First-principles data

Q: What does r2SCAN meta-GGA give for ZnNi₁₆La₂ (R3m, No. 160)?
A: The net moment is 0.37 μB per atom.

Q: What does r2SCAN meta-GGA give for InZn₅Zr₆ (Immm, No. 71)?
A: The electrons per atom (filled shells, Zr 4d) is 3.4, the band centre from the Fermi level (filled shells, Zr 4d) is -1.88 eV, the electrons per atom (filled shells, Zn 3d) is 9.9, the band centre from the Fermi level (filled shells, Zn 3d) is -7.46 eV, the electrons per atom (filled shells, In 5s) is 1.2 and the band centre from the Fermi level (filled shells, In 5s) is -6.49 eV.

Q: What does r2SCAN meta-GGA give for NpMg₃Rb₂F₁₂ (R3̄m, No. 166)?
A: The sizes of spin moments (with spin-orbit coupling, Np) is 2.52 μB and the net spin moment (with spin-orbit coupling) is 2.87 μB per formula unit.

Task: estimate the r2SCAN meta-GGA result for Sc₈C₂N₃ (C2/m, No. 12).
Answer: reflectance (450 nm) 30 %, reflectance (550 nm) 38 %, reflectance (633 nm) 40 % and reflectance (650 nm) 40 %

Q: What does r2SCAN + spin-orbit coupling give for Ti₂La₆O₅S₈ (P2₁/m, No. 11)?
A: The valence spin splitting is 0.00 meV, the valence spin splitting coefficient α is 0.00 eV Å, the conduction spin splitting is 0.00 meV and the conduction spin splitting coefficient α is 0.00 eV Å.

Q: What does r2SCAN meta-GGA give for TmRb₂Te₃O₁₂ (R3̄m, No. 166)?
A: The energy of formation is -1.63 eV per atom.

Q: What does r2SCAN meta-GGA give for Ag₂CuSc₃ (P4/mmm, No. 123)?
A: The calculated band gap is 0.00 eV.

Q: What does r2SCAN meta-GGA give for Pd₂SrSi₂ (I4/mmm, No. 139)?
A: The energy of formation is -0.76 eV per atom.